DFT results

At the r²SCAN ΔSCF on r²SCAN+rVV10 geometries level, a surface Hf atom (bonded to 6 O, and to N of the adsorbate; 1.1 Å below the adsorbate-free surface's top heavy atom) beside intact adsorbed HNMe2 on clean monoclinic HfO2(-111) slab (surface coverage 0.76 nm⁻²) (remark: its lab check passed, but had no case like this; less sure for a transition metal in a compound) shows a core-level Hf 4f7/2 binding-energy shift (relative to the substrate's own line) of 0.17 eV, an initial-state part of the Hf 4f7/2 shift (relative to the substrate's own line) of 0.12 eV and a final-state (screening) part of the Hf 4f7/2 shift (relative to the substrate's own line) of 0.05 eV.